Computed values

compound, symmetry, case, functional, remark, result, expt.
Mg₂O₃Zn, P3̄m1, "(101̄0) facet, 10.4 Å thin film", DFT-PBEsol, -, electron affinity 3.86 eV, -
BiNaSe₂, R3m, "neutral selenium self-interstitial, calculated in a cell of 32 atoms", DFT-PBEsol, -, total spin magnetic moment of the cell 2 μB; maximum local spin moment 0.449 μB, -
cadmium metagermanate, R3̄c, "(112̄0) facet, 10.6 Å thin film", LAK, "doubtful: the cells may differ in a second way, such as a distortion that only some of them made, so their differences needn't come from the stated change", ionization potential (IP) 6.46 eV, -
indium(III) phosphide, -, "(1 1 0) facet, 16.6 Å thin film", DFT (r2SCAN), -, γ_surf 0.72 J m-2, "surface energy 0.86 J/m² (single crystal, (110) face, indentation bend fracture)"
ordered Mg₀.₅Cd₀.₅S₀.₅Se₀.₅, R3m, "arsenic on the sulfur site, substituted fraction x = 1/7", PET-OMat-S (machine-learned potential), -, substitution energy 2.15 eV, -
CoRh, R3̄m, -, DFT-PBEsol, -, net magnetization 0.90 μ_B/atom, -
AsGa₃PSb, P3m1, "mercury on the gallium site (next to 1 As and 3 Sb), substituted fraction x = 1/12", DFT (LDA), -, "unit-cell parameter a 4.007 angstrom; lattice constant c 10.06 angstrom; doped-site bond distance d_avg, averaged over the 4 nearest neighbours 2.639 angstrom; relative change in volume per atom 0.997 %", -
AlB₂N₃, Amm2, -, r²SCAN+rVV10, doubtful: the cell and its end members may not have kept one structure, mixing enthalpy with respect to P6̄m2 BN and P6̄m2 AlN 136.8 meV atom⁻¹, -
In3AlP2As2, R3m, "Ge substituting for As (next to 3 Al and 1 In), 25% Ge", DFT (LDA), -, calculated energy of the lowest unoccupied state relative to the highest occupied state 0.000 eV, -
L12 Co₃Nb, -, "(1 1 1) facet, 12.4 Å thin film", DFT-PBE, -, mean density of states in a window of roughly ±0.2 eV centred on E_F 1.355 states/eV per atom, -
tetragonal lanthanum oxychloride, -, "(1 0 0) facet, 4.1 Å thin film", DFT-PBE, -, electron affinity 2.09 eV, -
InSbSe3, -, sheet, hybrid DFT (HSE06), -, electron affinity 5.05 eV, -